Computed values

Within PBE+D3(BJ), the tungsten vanadium sulfide WVS4 (No. 187) is found to have a mean atomic volume of 16.9 Å³ per atom.